BLYP gives ZrNb₇N₈ (space group No. 47) a DOS within ~0.4 eV of EF of 0.471 states/eV per atom.

r²SCAN predicts that Ga₄GeTe₈ (space group No. 12) has a DOS within ~0.4 eV of EF of 0.204 states/eV per atom.

PBEsol gives TiIrO₄ (space group No. 14) (-0.5% strain applied along the [001] axis) a DOS within ~0.4 eV of EF of 0.380 states/eV per atom, a strain energy per atom of 0.165 meV/atom and a uniaxial stress (tension positive) of -0.893 GPa.

r²SCAN gives CoWP (space group Pnma) (at 12 GPa) a DOS within ~0.4 eV of EF of 0.538 states/eV per atom.

PBE gives Ti8CN7 (space group Cmmm) (+3% biaxial strain in the (001) plane) a DOS within ~0.4 eV of EF of 0.433 states/eV per atom, a strain energy per atom of 30.74 meV/atom and an average in-plane stress (tensile positive) of 15.87 GPa.

PBEsol gives Ge₅Sn (space group No. 10) (+1.2% biaxial strain parallel to (001)) a DOS within ~0.4 eV of EF of 0.081 states/eV per atom, a strain energy per atom of 2.857 meV/atom and an average in-plane stress (tensile positive) of 1.591 GPa.

PBE predicts that Nb7MoN8 (space group Pmm2) has a DOS within ~0.4 eV of EF of 0.229 states/eV per atom.

LDA gives Zr₂TiN₃ (space group No. 10) a DOS within ~0.4 eV of EF of 0.384 states/eV per atom.